Crystal  Space group  Case  Functional  Remark  Result
monoclinic HfO2  -  phosphorus at the oxygen position, oxygen site having 4 hafnium neighbours, mean distance 2.20 Å, excess of spin-up over spin-down worth 0 μB at charge +5 and 1 μB at charge +4, charge +5 relaxed to a metastable form  r2SCAN meta-GGA  it has rearranged away from the named sites; one charge is never the lowest (negative U); an unsure charge correction; such values missed their lab check  reorganization energy in charge state +5, from the optimized geometry of charge state +4 1.72 eV; reorganization energy in charge state +4, from the optimized geometry of charge state +5 2.41 eV
Si  -  boron at an interstitial site, total magnetization (μB): 1 for q = 0, 0 for q = -1  DD-r²SCAN  one charge is never the lowest (negative U); such values missed their lab check  reorganization energy in charge state 0, from the optimized geometry of charge state -1 0.25 eV; Huang–Rhys factor in charge state 0, starting from the geometry of charge state -1 11; effective phonon energy ħΩ in charge state 0, along the 0/-1 configuration coordinate 22 meV; reorganization energy in charge state -1, from the optimized geometry of charge state 0 0.22 eV; Huang–Rhys factor in charge state -1, starting from the geometry of charge state 0 10; effective phonon energy ħΩ in charge state -1, along the 0/-1 configuration coordinate 21 meV
β-Si3N4  P63/m  Se on N's site, on the N site with 3 Si neighbours at a mean 1.74 Å, net spin 0 μB at charge -1 and 1 μB at charge -2, in a metastable form at charge -1  DD-r²SCAN  it has rearranged away from the named sites; one charge is never the lowest (negative U); such values missed their lab check  reorganization energy in charge state -1, from the optimized geometry of charge state -2 1.13 eV; Huang–Rhys factor in charge state -1, starting from the geometry of charge state -2 44; effective phonon energy ħΩ in charge state -1, along the -1/-2 configuration coordinate 22 meV; reorganization energy in charge state -2, from the optimized geometry of charge state -1 1.28 eV; Huang–Rhys factor in charge state -2, starting from the geometry of charge state -1 46; effective phonon energy ħΩ in charge state -2, along the -1/-2 configuration coordinate 24 meV
α-quartz SiO2  P3221  As on Si's site next to interstitial H, net spin 0 μB at charge 0 and 1 μB at charge -1  HSE06 hybrid DFT  it has rearranged away from the named sites; one charge is never the lowest (negative U); such values missed their lab check  reorganization energy in charge state 0, from the optimized geometry of charge state -1 2.79 eV